At the rev-vdW-DF2//r2SCAN+rVV10 level, the reaction Ru(EtCp)2 → C14H17Ru* + H* (by C-H scission; Ru(EtCp)2 = bis(ethylcyclopentadienyl)ruthenium) at a full inhibitor layer of (diethylamino)trimethylsilane (bound by SiMe3(NEt2) → SiC7H18N* + ½ H2; 1.9 per nm²) on bare Ru(0001) surface (1.57 nm² supercell) (remark: not checked against measurements; the inhibitors move aside, over an unknown barrier) shows a ΔE‡ relative to the separated reactants of 0.73 eV, an energy barrier with respect to the adsorbed state of 1.29 eV, an increase in TS energy caused by the inhibitor, relative to the uninhibited surface, each at its best site of 2.57 eV and an energy of the adsorbed products relative to the separated reactants of 0.00 eV.

According to r2SCAN+rVV10, the reaction Ru(EtCp)2 → Ru(EtCp)* + EtCp* (Ru(EtCp)2 = bis(ethylcyclopentadienyl)ruthenium) at a full inhibitor layer of 1,3-diisopropylimidazol-2-ylidene (bound by IiPr → IiPr*; 1.3 per nm²) on bare Cu(111) surface (1.48 nm² supercell) (remark: not checked against measurements) has a ΔE‡ relative to the separated reactants of 2.06 eV, an energy barrier with respect to the adsorbed state of 2.86 eV and an energy of the adsorbed products relative to the separated reactants of 1.48 eV.

According to rev-vdW-DF2//r2SCAN+rVV10, the reaction [C2H3O2]* + Ru(EtCp)(NC4H4) → EtCp* + [C2H3O2]Ru(NC4H4)* (Ru(EtCp)(NC4H4) = (ethylcyclopentadienyl)(pyrrolyl)ruthenium) at a full inhibitor layer of acetic acid (bound by AcOH → C2H3O2* + ½ H2; 5.6 per nm²) on pristine TiN(100) (1.78 nm² supercell) (remark: not checked against measurements; from a constrained structure, not a true saddle) has a ΔE‡ relative to the separated reactants of 4.90 eV.

At the rev-vdW-DF2//r2SCAN+rVV10 level, the reaction O-H* + AlH3(NMe3) → O-AlH2(NMe3)* + H2 (AlH3(NMe3) = trihydrido(trimethylamine)aluminium) at a full inhibitor layer of (dimethylamino)trimethylsilane (bound by SiMe3(NMe2) + H* → SiC3H9* + C2H7N; 2.8 per nm²), less one molecule per cell, on a-SiO2 (4.1 OH/nm²) (1.45 nm² supercell) (remark: not checked against measurements; one patch of a glass that a learned potential made; the slab has a lower form) shows a ΔE‡ relative to the separated reactants of 0.26 eV, an energy barrier with respect to the adsorbed state of 0.86 eV, an increase in TS energy caused by the inhibitor, relative to the uninhibited surface, each at its best site of 0.96 eV, an energy of the adsorbed products relative to the separated reactants of -1.43 eV and a reaction energy including product desorption, relative to the separated reactants of -1.65 eV.

According to rev-vdW-DF2//r2SCAN+rVV10, the reaction O-H* + Hf(NMe2)4 → O-Hf(NMe2)3* + HNMe2 (Hf(NMe2)4 = tetrakis(dimethylamido)hafnium) at a full inhibitor layer of butanoic acid (bound by nPrCOOH + OH* → C4H7O2* + H2O; 5.0 per nm²) on a-HfO2 (6.7 OH/nm²) (1.19 nm² supercell) (remark: not checked against measurements; from a constrained structure, not a true saddle; one patch of a glass that a learned potential made) has a ΔE‡ relative to the separated reactants of 5.65 eV, an energy barrier with respect to the adsorbed state of 6.27 eV and an increase in TS energy caused by the inhibitor, relative to the uninhibited surface, each at its best site of 7.32 eV.

According to optB88-vdW//r2SCAN+rVV10, the reaction O-H* + HfCl4 → O-HfCl3* + HCl at a full inhibitor layer of butanethiol (bound by BuSH + OH* → C4H9S* + H2O; 3.8 per nm²), less one molecule per cell, on disordered RuO2 layer on Ru(0001), with 3.8 OH per nm² (a model of ruthenium's native oxide) (1.57 nm² cell) (remark: not checked against measurements; its electronic state is in doubt; one patch of a glass that a learned potential made; the reference layer relaxed to a lower form) has a ΔE‡ relative to the separated reactants of -0.60 eV, an energy barrier with respect to the adsorbed state of 0.98 eV, an increase in TS energy caused by the inhibitor, relative to the uninhibited surface, each at its best site of 0.30 eV, an energy of the adsorbed products relative to the separated reactants of -0.85 eV and a reaction energy including product desorption, relative to the separated reactants of -0.66 eV.

According to r2SCAN+rVV10, the reaction Hf(MeCp)2Me(OMe) → Hf(MeCp)2(OMe)* + Me* (Hf(MeCp)2Me(OMe) = methoxo(methyl)bis(methylcyclopentadienyl)hafnium) at a full inhibitor layer of butanethiol (bound by BuSH → C4H9S* + ½ H2; 6.1 per nm²) on bare W(110) surface (1.48 nm² supercell) (remark: not checked against measurements; from a constrained structure, not a true saddle) has a ΔE‡ relative to the separated reactants of 7.18 eV, an energy barrier with respect to the adsorbed state of 7.75 eV and an increase in TS energy caused by the inhibitor, relative to the uninhibited surface, each at its best site of 10.26 eV.

According to r2SCAN+rVV10, the reaction MoCl5 → MoCl4* + Cl* at a full inhibitor layer of octylphosphonic acid (bound by OctPO3H2 → PC8H18O3* + ½ H2; 5.9 per nm²), less one molecule per cell, on bare Mo(110) (1.54 nm² cell) (remark: not checked against measurements; from a constrained structure, not a true saddle; the reference layer relaxed to a lower form; the top may be a constrained point on the way into the layer) has a ΔE‡ relative to the separated reactants of 0.05 eV.

At the RPBE//r2SCAN+rVV10 level, the reaction Hf(NMe2)4 → C8H23HfN4* + H* (by C-H scission, on the surface's metal atoms; Hf(NMe2)4 = tetrakis(dimethylamido)hafnium) on bare c-TaN(100) (distorted) (1.54 nm² supercell) (remark: r2SCAN+rVV10 missed its lab check on barriers; a structure isn't fully relaxed; its electronic state is in doubt; the ideal slab's distortion is peculiar to this cell) shows a ΔE‡ relative to the separated reactants of 0.80 eV.

At the rev-vdW-DF2//r2SCAN+rVV10 level, the reaction Ru(EtCp)* + H2 → RuH* + EtCpH on β-Si3N4(0001) with 6.0 OH and 6.0 NH per nm², carrying the product of O-H* + Ru(EtCp)(dmpd) → O-Ru(EtCp)* + Hdmpd (1.50 nm² cell) (remark: not checked against measurements; a lower path may exist; the reference surface relaxed to a lower form; the slab has a lower form) shows a ΔE‡ relative to the separated reactants of 0.92 eV.

At the ωB97M-V//r2SCAN+rVV10 level, the reaction O-H* + MoO2Cl2 → O-MoO2Cl* + HCl at a full inhibitor layer of butylsilane (bound by SiH3(nBu) + H* → SiC4H11* + H2; 2.7 per nm²) on a-Al2O3 (7.2 OH/nm²) (1.11 nm² supercell) (remark: not checked against measurements; one patch of a glass that a learned potential made; the slab has a lower form) shows a ΔE‡ relative to the separated reactants of -0.37 eV, an energy barrier with respect to the adsorbed state of 0.46 eV, an energy of the adsorbed products relative to the separated reactants of -0.79 eV and a reaction energy including product desorption, relative to the separated reactants of -0.34 eV.